Calculated properties

| Compound | System | Functional | Remark | Average Se nearest-neighbor distance [angstrom] | Displacement Δr of Se relative to the host lattice site [angstrom] | Mean bond distance between the atom to be replaced and its first neighbours in the perfect host crystal [angstrom] |
|---|---|---|---|---|---|---|
| Se-doped BP (F-43m, 6.25% of P sites substituted, 2.7×10²¹ cm⁻³) | ordered doping, neutral -43m-symmetry centers, lattice parameters constrained to those of the undoped r2SCAN crystal | r²SCAN | not checked against measurements | 2.083 | 0.00 | 1.964 |